First-principles data

Q: What does DFT (r2SCAN) give for B6AlPSb6 (Imm2)?
A: The m_e* is 0.33 mₑ.

Q: What does DFT (r2SCAN) give for InGa3P2Sb2 (Cmm2) (P1 configuration)?
A: The relative energy vs. Cmm2 ordering is 0.000 meV atom⁻¹.

Q: What does v2-sregTM give for YPd2Sn2 (I4/mmm)?
A: The density of electronic states g(E) within roughly 0.2 eV on either side of the Fermi level is 0.519 states/eV per atom.

Task: estimate the SevenNet-0 (machine-learned potential) result for WTi3S7Te (Pm) (remark: doubtful: it includes the strain energy of another functional's geometry).
Answer: heat of formation -1.06 eV atom⁻¹

Q: What does N12 give for FeSi-type CrGe (-0.75% [111] uniaxial strain)?
A: The theoretical band gap is 0.00 eV.

Task: estimate the DFT (r2SCAN) result for Y2SbO2 (I4/mmm).
Answer: V/N 19.6 Å³ per atom

Q: What does DFT (r2SCAN) give for Mo2Co5NiAl4 (I4/mmm)?
A: The density is 7.677 g cm⁻³, the mean nearest-neighbor separation is 2.454 Å, the unit-cell edge length a is 3.866 Å, the cell parameter along the c axis is 18.91 Å and the average nearest-neighbor distance at the 12-coordinate Mo site is 2.654 Å.

Q: What does DFT (LDA) give for ordered ZnS0.5Se0.5 (Cm) (+1% [100] uniaxial strain)?
A: The m_e* is 0.13 mₑ.

Task: estimate the PBEsol+DMFT result for CuClI (P1) (P1-type order, 62% pairs of dissimilar atoms).
Answer: largest local d moment surviving at long times in the paramagnet 0.010 μB, maximum instantaneous local moment of a d shell 0.313 μB and ratio of the quasiparticle effective mass to the band mass 1.002

Q: What does OFR2 give for zinc-blende Si0.5Ge0.5 (F-43m) (+2% [001] uniaxial strain)?
A: The hole effective mass (harmonic mean over directions) is 0.158 mₑ, the E_strain is 2.858 meV atom⁻¹ and the uniaxial stress (+ tensile, − compressive) is 2.325 GPa.

Q: What does hybrid DFT (HSE06) give for SiGe3N4O2 (P1) (+4.5% biaxial strain in the (001) plane, other dimensions held) (remark: doubtful: two programs disagree under PBEsol)?
A: The E_strain is 48.30 meV atom⁻¹.

Task: estimate the MACE-MPA-0 (machine-learned potential) result for Ir4AgCu (Amm2) (+1.2% [010] uniaxial strain).
Answer: V/N 14.7 Å³ per atom

Q: What does DFT (r2SCAN) give for PtCu3 (P4/nmm)?
A: The density is 12.80 g cm⁻³, the mean nearest-neighbor separation is 2.519 Å, the unit-cell edge length a is 2.723 Å, the cell parameter along the c axis is 13.50 Å and the average nearest-neighbor distance at the 12-coordinate Pt site is 2.724 Å.

Task: estimate the DFT (PBEsol) result for BaPt2Sb2 (I4/mmm).
Answer: frequency of the lowest Γ-point optical mode (negative values denote imaginary frequencies) -61.95 cm-1

Q: What does HSEsol give for Sr4SbPBr2 (P21/m)?
A: The theoretical minimum direct energy gap is 1.466 eV.

Q: What does DFT (r2SCAN) give for Cu2CdHfSe4 (P1)?
A: The density is 6.201 g cm⁻³, the mean nearest-neighbor separation is 2.439 Å, the unit-cell edge length a is 7.073 Å, the lattice parameter b is 7.137 Å and the cell parameter along the c axis is 8.194 Å.

Task: estimate the PET-OMat-S (machine-learned potential) result for BaMgZn2 (R3m).
Answer: K_0 25 GPa

Task: estimate the DFT (r2SCAN) result for Cu2GeS3 (Imm2).
Answer: optical reflectance for 589 nm light 27.45 %, refractive index at 589 nm 2.881, extinction coefficient at 589 nm 0.907, refractive index at 193 nm 2.083 and extinction coefficient at 193 nm 1.434

Q: What does DFT (PBEsol) give for Ti3Nb2V2N7 (R3m) (+2.25% (0001) biaxial strain) (remark: doubtful)?
A: The E_strain is 13.75 meV atom⁻¹.

Task: estimate the r²SCAN+SOC result for ZrCoGe (Pnma) (+1% (001) biaxial strain, out-of-plane dimension fixed).
Answer: density of electronic states g(E) within roughly 0.4 eV on either side of the Fermi level 0.675 states/eV per atom

Task: estimate the DFT (r2SCAN) result for Lu4Sb2BiAs (R-3m) (R-3m order with 20% unlike pairs).
Answer: density 9.419 g cm⁻³, mean nearest-neighbor separation 2.977 Å, unit-cell edge length a 4.230 Å and cell parameter along the c axis 83.78 Å

Q: What does DFT (r2SCAN) give for SrMg2Pt (Cmcm)?
A: The heat of formation is -0.65 eV atom⁻¹.

Task: estimate the GW (G0W0@r²SCAN) result for SbSe2 (C2/m).
Answer: theoretical minimum direct energy gap 1.415 eV

Task: estimate the optB88-vdW result for Ge5C3 (P-4m2) (remark: doubtful: it includes the strain energy of another functional's geometry).
Answer: heat of formation 1.07 eV atom⁻¹

Task: estimate the HSE06+D3(BJ) result for C6H16O4P2 (P-1) (remark: doubtful).
Answer: hole effective mass (harmonic mean over directions) 1.558 mₑ

Q: What does DFT (LDA) give for Ga2Sn4BiAs (C2)?
A: The density of electronic states g(E) within roughly 0.4 eV on either side of the Fermi level is 0.153 states/eV per atom.

Task: estimate the SCAN result for MoRu3 (Pmm2) (+2% uniaxial strain along [010]).
Answer: density of electronic states g(E) within roughly 0.2 eV on either side of the Fermi level 0.883 states/eV per atom and mean Fermi speed 4.694 10⁵ m/s

Task: estimate the TASK result for stannite Cu2HgSiTe4.
Answer: theoretical minimum direct energy gap 0.637 eV

Q: What does r²SCAN+rVV10 give for Pd4InSn2Sb (I4/mmm) (in the unit cell of Au4InSn2Sb) (remark: doubtful)?
A: The density of electronic states g(E) within roughly 0.2 eV on either side of the Fermi level is 0.588 states/eV per atom.

Q: What does DFT (r2SCAN) give for Hf4FeCu3 (P4/mmm)?
A: The magnetic moment is 0.23 μ_B/atom.

Task: estimate the MACE-MPA-0 (machine-learned potential) result for TiV2W (Immm).
Answer: heat of formation 0.00 eV atom⁻¹

Task: estimate the DFT (PBEsol) result for ordered CdTe0.75Se0.25 (P-43m) (-1.6% (001) biaxial strain).
Answer: hole effective mass (harmonic mean over directions) 0.129 mₑ, E_strain 2.395 meV atom⁻¹ and average in-plane stress (σ_xx + σ_yy)/2 (tensile > 0) -0.704 GPa